First-principles data

r2SCAN+U gives Mn2SiO4 [Pnma] a density of 4.12 g/cm³ and an energy above competing phases of -30 meV/atom. When Mn2SiO4 (Pnma) is measured, the density is 4113 kg/m³ (tephroite). r2SCAN+U gives Mn2O5S [I4_1/amd, no. 141] a largest atomic moment of 4.15 μB, a magnetisation of 0.00 T and a lead of parallel spins over the best other order of -64.2 meV per magnetic atom. r²SCAN gives Ba3Ir2O9 [R-3c, no. 167] a volume of 14.6 Å³ per atom. HSE gives Li3Mg2O6Os [Fddd, no. 70] a magnetic moment of 0.00 μB per atom. r²SCAN gives Au7Fe2Nb [P4/mmm, no. 123] a density of 15.85 g/cm³, an energy above competing phases of 41 meV/atom, a cohesive energy of 3.98 eV/atom and a states at Fermi level of 0.49 per eV per atom. r²SCAN gives the divanadium phosphide(011) surface [Amm2, no. 38] a surface energy of 2.20 J/m². r²SCAN predicts that the CuMg(110) surface [Pm-3m, no. 221] has a work function of 4.02 eV. r²SCAN gives Al5InMn3 [Amm2, no. 38] a density of 4.84 g/cm³, an energy above competing phases of 56 meV/atom, a cohesive energy of 3.53 eV/atom and a states at Fermi level of 0.37 per eV per atom.